1. (111)-oriented polar orthorhombic Hf0.5Zr0.5O2 (space group Pca2_1) between short-circuited (0001)-oriented ruthenium electrodes, 6 cation planes thick, ordered alloy, hcp Ru strained to fit the film, abrupt single-domain model, polarization counted from cubic fluorite, with Sn in place of all the outermost cations at its top interface, polarized away from the top interface: r2SCAN+rVV10 (remark: not checked against measurements; the film became distorted at an interface) top-interface n-type SBH change from its stoichiometric value 0.67 eV
2. ferroelectric o-phase (Pca21) Hf0.5Zr0.5O2 (001) layer between two grounded O-terminated RuO2 (100) contacts, 8 cation planes thick, ordered alloy, rutile RuO2 strained to fit the film, abrupt single-domain model, polarization counted from cubic fluorite, with 1/2 O removed for each outermost cation at its top interface, polarized away from the top interface: LDA on r2SCAN+rVV10 geometries (remark: not checked against measurements; sensitive to spin; sensitive to spin in the reference capacitor; the reference film became distorted at an interface) top-interface n-type SBH change from its stoichiometric value -1.38 eV
3. a shorted capacitor of wurtzite AlN (0001) between Pt(111) electrodes, 8 cation planes thick, fcc Pt strained to fit the film, abrupt single-domain model, with 1/3 N added for each outermost cation at its top interface, polarized away from the top interface: r2SCAN+rVV10 (remark: not checked against measurements; an electrode reconstructed; an electrode reconstructed in the reference capacitor) top-interface n-type SBH change from its stoichiometric value -0.88 eV
4. Pt(111)/Pca2_1-Hf0.5Zr0.5O2(111)/Pt(111) junction in short circuit, 6 cation planes thick, ordered alloy, fcc Pt strained to fit the film, abrupt single-domain model, polarization counted from cubic fluorite, with 1 O removed for each outermost cation at its top interface, polarized away from the top interface: TASK on r2SCAN+rVV10 geometries (remark: not checked against measurements; an electrode reconstructed in the reference capacitor) top-interface n-type SBH change from its stoichiometric value -0.96 eV
5. RuAl(110)/Pca2_1-Hf0.5Zr0.5O2(001)/RuAl(110) heterostructure under short-circuit boundary conditions, 8 cation planes thick, ordered alloy, CsCl-type RuAl strained to fit the film, abrupt single-domain model, polarization counted from cubic fluorite, with 1/2 O removed and 1/2 N added for each outermost cation at its top interface, polarized away from the top interface: r2SCAN+rVV10 (remark: not checked against measurements) top-interface n-type SBH change from its stoichiometric value 0.00 eV
6. (001)-oriented polar orthorhombic ZrO2 (space group Pca2_1) between short-circuited (110)-oriented tungsten electrodes, 8 cation planes thick, bcc W strained to fit the film, abrupt single-domain model, polarization counted from cubic fluorite, with 1/2 H added for each outermost cation at its top interface, polarized toward the top interface: LDA on r2SCAN+rVV10 geometries (remark: not checked against measurements) top-interface n-type SBH change from its stoichiometric value -0.18 eV
7. a shorted capacitor of polar (Pca21) HfO2 (001) between Ti-ended TiN(111) electrodes, 8 cation planes thick, rock-salt TiN strained to fit the film, abrupt single-domain model, polarization counted from cubic fluorite, with 1/2 O added for each outermost cation at its top interface, polarized toward the top interface: TASK on r2SCAN+rVV10 geometries (remark: not checked against measurements) top-interface n-type SBH change from its stoichiometric value -0.50 eV
8. a shorted capacitor of wurtzite AlN (0001) between Ru(0001) electrodes, 8 cation planes thick, hcp Ru strained to fit the film, abrupt single-domain model, with 1/3 H added for each outermost cation at its top interface, polarized toward the top interface: LDA on r2SCAN+rVV10 geometries (remark: not checked against measurements; sensitive to the k-mesh in the reference capacitor) top-interface n-type SBH change from its stoichiometric value -0.09 eV
9. a shorted capacitor of polar (Pca21) Hf0.5Zr0.5O2 (001) between O-ended IrO2(100) electrodes, 8 cation planes thick, ordered alloy, rutile IrO2 strained to fit the film, abrupt single-domain model, polarization counted from cubic fluorite, with 1/2 O removed for each outermost cation at its top interface, polarized toward the top interface: RPBE on r2SCAN+rVV10 geometries (remark: not checked against measurements; an electrode reconstructed; the film became distorted at an interface; the reference film became distorted at an interface) top-interface n-type SBH change from its stoichiometric value -0.02 eV
10. (001)-oriented polar orthorhombic HfO2 (space group Pca2_1) between short-circuited (110)-oriented tungsten electrodes, 8 cation planes thick, bcc W strained to fit the film, abrupt single-domain model, polarization counted from cubic fluorite, with 1 O added for each outermost cation at its top interface, polarized away from the top interface: TASK on r2SCAN+rVV10 geometries (remark: not checked against measurements) top-interface n-type SBH change from its stoichiometric value 0.36 eV
11. a shorted capacitor of polar (Pca21) Hf0.5Zr0.5O2 (111) between Rh(111) electrodes, 6 cation planes thick, ordered alloy, fcc Rh strained to fit the film, abrupt single-domain model, polarization counted from cubic fluorite, with 1/2 O removed and 1/2 N added for each outermost cation at its top interface, polarized toward the top interface: TASK on r2SCAN+rVV10 geometries (remark: not checked against measurements) top-interface n-type SBH change from its stoichiometric value -0.50 eV
12. MFM capacitor at 0 V (ferroelectric: tetragonal P4mm PbTiO3 (001), both electrodes: Pt (001)), N = 17 cation planes, PbO-terminated, fcc Pt with the film's in-plane lattice constant, sharp-interface single-domain model, Ba on all terminal cation sites of the top interface, P oriented from the bottom interface toward the top: LDA on r2SCAN+rVV10 geometries (remark: not checked against measurements; carriers spilled into the film in r2SCAN+rVV10, so barriers and fields reflect a pinned band edge, not the interface) top-interface n-type SBH change from its stoichiometric value -0.85 eV